Computed values

When an O atom (bonded to 1 In and 3 Zn; 3.36 Å from the defect) at an O vacancy (charge +2; the missing O was bonded to 3 In and 2 Zn; nearest metals In at 2.5 Å, In at 2.5 Å, Zn at 2.5 Å, In at 2.6 Å and Zn at 2.7 Å) in amorphous ternary oxide containing indium and zinc in a mole ratio of 1 to 5 is calculated with LAK on r2SCAN geometries (remark: such values missed their lab check; a learned potential made the glass; the sign means little, as η is near 1), the quadrupole coupling C_Q of ¹⁷O is 1.29 MHz.
When a Ga atom (bonded to 4 O; 2.35 Å from the defect) at interstitial H (charge -1; as a hydroxyl; nearest metals Ga at 2.3 Å, In at 2.4 Å, In at 2.6 Å, Zn at 2.7 Å and In at 2.7 Å) in amorphous InGaZnO_x (In/Ga/Zn molar ratio 4/1/1) is calculated with r2SCAN (remark: not checked against measurements; a learned potential made the glass; metals trap two of the electrons, and in HSE06 such forms are almost never as stable as charge +1; without the cell's charged background, about 0.2 eV higher per unit of positive charge; with the core hole its sign may differ), the initial-state Ga 1s binding-energy shift (relative to its element's mean in the defect-free film) is -0.12 eV and the initial-state Ga 1s binding-energy shift (relative to the same atom without the defect) is -0.11 eV.
We ran harmonic transition-state theory on RPBE//rev-vdW-DF2 on the surface reaction SiF$_{3}$N(CH$_{3}$)$_{2}$* → SiF$_{2}$N(CH$_{3}$)$_{2}$* + F* on the Si-terminated PtSi(011) surface (axes b < a < c) and found that its log10 of the backward rate constant in s⁻¹ (300 °C, per site at unit coverages) is -2.1 and its log10 of the reaction probability per collision from the gas (300 °C) is -13.7.
When boron replacing carbon at the silicon-core 90° Shockley partial basal dislocation in hexagonal silicon carbide (SiC) (P6$_{3}$mc) (4H polytype, Burgers vector 1/3⟨1-100⟩, line along ⟨11-20⟩, glide plane (0001), core structure: glide set, with the double-period reconstruction, one defect per 12.3 Å of line) is calculated with dielectric-dependent r2SCAN hybrid on r2SCAN geometries (remark: the same calculation in r2SCAN missed its lab check in Si), the binding energy to the dislocation (positive if they attract, charge -1) is 0.97 eV.
When clean p(2×2) Si(100) with tilted (buckled) surface dimers and adsorbed BH$_{3}$ (molecular adsorbate, areal density 0.85 nm⁻²) is calculated with rev-vdW-DF2//r2SCAN+rVV10 (remark: the same calculation in r2SCAN+rVV10 missed its lab check; partly dissociated, with a bond stretched by over 18%; counts from the monomer, though the vapour can be largely dimers), the adsorption energy (negative if bound) is -1.96 eV.
We ran r2SCAN-D4/SMD//B3LYP-D4 on the H$_{3}$PO$_{4}$-aided aqueous reaction of water with the SiGe model cluster Si(GeH$_{3}$)(OH)$_{2}$-GeH$_{3}$ that breaks the Si–Ge bond (3 additional explicit water molecules, 1 M etchant, associative mechanism) (remark: this method missed its lab check) and found that its Gibbs energy of the reactant complex relative to the separated reactants (25 °C) is 13.0 kJ/mol, its Gibbs energy of the first transition state relative to the separated reactants (Si-O forms, 25 °C) is 64.4 kJ/mol, its Gibbs energy of the first intermediate relative to the separated reactants (adduct, 25 °C) is 60.8 kJ/mol, its Gibbs energy of the second transition state relative to the separated reactants (Si-Ge breaks and H transfer, 25 °C) is 74.9 kJ/mol, its Gibbs energy of the second intermediate relative to the separated reactants (with the bond broken and a new group on the center, 25 °C) is 53.6 kJ/mol and its Gibbs energy of the third transition state relative to the separated reactants (2 H transfers, 25 °C) is 49.3 kJ/mol.
We ran DD-PBE0 on a substitutional nitrogen impurity (N_O) in low-density (4.75 g cm⁻³) amorphous InGaZnO$_{4}$ (O site originally coordinated by three Zn at 1.95, 2.00 and 2.05 Å and one In at 2.06 Å) (remark: a learned potential made the glass; not checked against measurements, and a related check on crystals missed; a single hole may be bound too weakly; one site in one model) and found that its effective correlation energy U is -0.05 eV.
When S substituting for Si at the coincidence interface of C54 TiSi2(001) with Ta-terminated WC-type TaN(0001) (area per solute 1.38 nm², commensurate at 7:19 surface cells, twist angle of 4.2°, in-plane strains of -1.2% and -1.8% in TaN, lattice axes labelled a < b < c) is calculated with r2SCAN (remark: not checked against measurements; an idealized interface, with no sites tried inside the TaN; the host has moments that may be an artifact), the segregation energy from a substitutional site in bulk TiSi2 (negative if bound) (most stable site) is -1.35 eV.
We ran B3LYP-D4/C-PCM on Ge(GeH$_{3}$)$_{3}$–OGeH$_{3}$ in aqueous solution (unreacted, with the bond to be attacked shown as a dash) and found that its Ge-O distance (bond to the leaving group) is 1.835 Å.
When an isolated pair of neutral H and Li atoms (lowest electronic state found, classical scattering by the repulsive part of the potential, by centre-of-mass energy) is calculated with scalar-relativistic PBE0 (remark: not checked against measurements), the momentum-transfer cross section (at 100 eV) is 0.214 Å² and the momentum-transfer cross section (at 300 eV) is 0.0570 Å².
We ran r2SCAN+rVV10 on the ligand transfer F* + AlCl2(CH3) → Cl* + AlFCl(CH3), which hands Cl to a top Si atom (originally bonded to 3 O and 1 F) on α-cristobalite SiO$_{2}$(101), θ(F) = 4.9 nm⁻² (1.63 nm² surface cell) and found that its length of the new Cl-Si bond in the product is 2.01 Å.
When one F atom captured by the Al monovacancy in tetragonal TiAlN$_{2}$ (I4$_{1}$/amd) (F next to 1 Al and 2 Ti and 4 N, one Ti atom moved from its own site to a site of Al) is calculated with PBEsol on rescaled r2SCAN geometries (remark: not checked against measurements; the lone vacancy reconstructs, with one Ti atom moved from its own site to a site of Al), the binding energy of interstitial F to the vacancy (positive if they attract, without zero-point energy) is 1.15 eV and the binding energy of interstitial F to the vacancy (positive if they attract, with zero-point energy from r2SCAN) is 1.13 eV.
When Cu(111): cyclo[CH$_{2}$CHCHCH$_{2}$CHCHCHCH]* → cyclo[CH$_{2}$CHCHCHCHCHCHCH]* + H* is calculated with RPBE//rev-vdW-DF2 (remark: not checked against measurements), the reaction energy (each species adsorbed separately) is -0.02 eV.
When the reactant complex of the gas-phase ligand exchange MoH2Cp2 + Al(CH3)3 → MoH(CH3)Cp2 + AlH(CH3)2 (spin-zero state) is calculated with r2SCAN-D4//ωB97X-D3(BJ) (remark: not checked against measurements), the enthalpy at 298 K relative to the separated reactants is -69.7 kJ/mol.
When orthorhombic Nb$_{4}$B$_{3}$C$_{2}$ (Cmcm) (r2SCAN-optimized geometry with lattice parameters c < a < b) is calculated with PBEsol, the ballistic conductance per area (across the (111) plane) is 0.412 ×10¹⁵ S/m².
We ran LAK + Landauer transport on the bcc Mo(110) / MnP-type PtSi(010) junction (stack order bottom → top, 14:3 coincidence-lattice match, strained by at most 2.1%, twist angle 6° between consecutive crystals' close-packed rows) (remark: the same calculation in r2SCAN missed its lab check on sharp joins of pure metals; an idealized interface) and found that its specific resistance is 2.52 fΩ m², its mean electron reflection probability (incident from the lower Mo) is 78.1 %, its mean electron reflection probability (incident from the upper PtSi) is 42.7 % and its Landauer conductance per area is 0.2402 ×10¹⁵ S/m².